As4S6 [Fd-3m, #227] / r2SCAN+rVV10 / net magnetic moment μ 0.00 Bohr magnetons per atom
ScAl7N8 [P3m1] / r²SCAN / static dielectric constant ε_0 9.0
Pt4Zn2Ga [Immm, #71] / optB86b-vdW / calculated band gap E_g 0.00 eV
Pd2TiO6 [C2/m, #12] / r²SCAN / mass density 5.99 g cm⁻³ / energy relative to competing phases 23 meV per atom / E_coh 4.71 eV per atom
NaTlO2 [R-3m, #166] / r²SCAN / E_f -1.21 eV per atom
TiO2 [C2/m, #12] / r²SCAN / shear modulus G 44 GPa / elastic modulus (E) 118 GPa; vs measured: TiO2 (phase not stated): Young's modulus 290 GPa (ceramic); TiO2 (rutile, P42/mnm): shear modulus 111 GPa
Ge8Te7Se [R3m] / HSE06 / calculated band gap including spin-orbit coupling 0.53 eV
Cu3MoO6 [Pa-3, #205] / r2SCAN+U / mass density 5.43 g cm⁻³ / energy relative to competing phases 18 meV per atom
KFeF3 [Pm-3m] / r²SCAN / mass density 3.65 g cm⁻³ / E_coh 4.31 eV per atom
BeSiO3 [Aem2, #39] / HSEsol / atomic volume 10.4 Å³ per atom
Bi(IO3)(SO4) [P21/c, #14] / r2SCAN+rVV10 / E_f -1.14 eV per atom
NaIn2S3 [P-3m1, #164] / r²SCAN / shear modulus G 31 GPa / elastic modulus (E) 78 GPa